Simulation summary

amorphous In-Sn oxide (In:Sn = 5:1) by HSE06 (remark: a learned potential made the glass; not checked against measurements) -> In character of the lowest unoccupied state 40 %, Sn character of the lowest unoccupied state 7 %, O character of the lowest unoccupied state 53 %
fluorinated m-HfO2(-111), F areal density 18.3 × 10¹⁴ cm⁻², reaction Hf(OCH3)2* + F* + Si(CH3)3(OCH3)(g) → Hf(OCH3)3* + SiF(CH3)3(g) at a top Hf atom (originally bonded to already come out onto the surface, 6.3 Å from its site, and has 6 F), after surface restructuring, in a cell of 1.31 nm² by HSE06-D3(BJ)//r2SCAN+rVV10 (remark: not checked against measurements; includes a rearrangement of the surface; the surface has many rebuilt forms, and lower ones may exist; the surface is metastable, as it has a lower form) -> reaction energy of the ligand's uptake -0.35 eV
Co(CH3CH(CH2)CH3)(tmeda)Cl adsorbed on Al/Co-terminated CoAl(110), tmeda: tetramethylethylenediamine by RPBE//rev-vdW-DF2 (remark: the same calculation in rev-vdW-DF2 missed its lab check; a bond is so stretched that an adsorbate may be little more than its pieces) -> E_f [Co(s)/CH4(g)/NH3(g)/HCl(g)/H2(g) references] 10.70 eV
Si(110), with one H on each top Si atom, etch step (*Si)(*SiH)SiF2 + HF(g) → (*Si)SiF3 + *SiH2 (HF breaking the Si-Si chain bond; once the site has reacted with 1 HF), 1.25 nm² cell by r2SCAN+rVV10 -> ZPE(TS) − ZPE(adsorbed reactant) -0.11 eV, zero-point energy difference, transition state minus isolated reactants -0.05 eV, ZPE correction to E_ads (before reaction) 0.06 eV, zero-point energy correction to the reaction energy relative to the separated reactants 0.06 eV
reaction cyclo[CCCHCHCH]* → CHCHCHCC* on Al-terminated θ-CuAl2(001) by r2SCAN+rVV10//rev-vdW-DF2 (remark: not checked against measurements; the surface itself rearranges) -> energy of reaction with all species adsorbed separately 0.65 eV
Cu/Ag(2 ML)/W(110) (single adatom, pseudomorphic film) by r2SCAN+rVV10 (remark: this method missed its lab check on metal adatoms; a lower site may have been missed; probably depends on the cell's size; the added element's arrangement is assumed; one such structure, met by chance) -> adsorption energy relative to the gas-phase atom after incorporation into or restructuring of the surface -2.956 eV
amorphous SiO2 with 4.1 OH per nm², reaction O-H* + Sn(NMe2)4 → O-Sn(NMe2)3* + HNMe2 (first ligand exchange), 1.45 nm² cell by rev-vdW-DF2//r2SCAN+rVV10 (remark: r2SCAN+rVV10 missed its lab check on barriers; no saddle was found; one patch of a glass that a learned potential made; the barrier from the intact adsorbed state is unknown) -> effective energy barrier including the desorption step (largest climb from any state to any later state) 0.41 eV
polar orthorhombic HfO2 (space group Pca2_1) with 6.25% of the cations replaced by La and 3.12% by Mo, no applied stress, one quasirandom Hf29La2MoO64 supercell, single-domain homogeneous reversal, Pbcm-mediated, O crossing from one side of the cation planes to the other by PBEsol (remark: not checked against measurements) -> transition-state energy for polarization switching, relative to the initial polar state 150.5 meV per formula unit, energy difference between the reversed and initial states at fixed dopant positions 4.0 meV per formula unit, spontaneous polarization Ps (half the switched charge along c) 68.2 μC/cm²
CH3NC/Ru(0001) adsorption system by rev-vdW-DF2 (remark: this method missed its lab check) -> formation energy (gas-phase references: CH4, NH3, H2) 1.91 eV
AlN(10-10) with NH2 and H coadsorbed one per site on all first-layer Al and N atoms respectively, band of the rock of NH2 bonded to Al (6 modes per cell), cell covering 0.9 square nanometres by r2SCAN+rVV10 -> proportion of the band due to the named motion 66 %
Ti-doped tetragonal HfO2 (P42/nmc) with 6.25% of the cation sites substituted, εxx = εyy = +1% referred to the polar phase's (111) plane, this phase's own lowest-energy orientation, one SQS realization, Hf30Ti2O64 by r2SCAN (remark: the same calculation in r2SCAN+rVV10 missed its lab check; the tetragonal cell is distorted, and is tetragonal only on average) -> energy referenced to the polar Pca21 film 50.8 meV per formula unit
4H-SiC:Al (P63mc, 0.781% of Si sites, [Al] = 3.8×10²⁰ cm⁻³), uncharged dopants in a regular array, each on a hexagonal site next to 4 carbon atoms, r2SCAN lattice as before doping, 3m symmetry at the dopant, SOC ignored by LAK on r2SCAN geometries (remark: the same calculation in HSE06 missed its lab check; another form is close in energy, and other methods may prefer it) -> calculated doping-induced band gap change between the host-like band edges -0.045 eV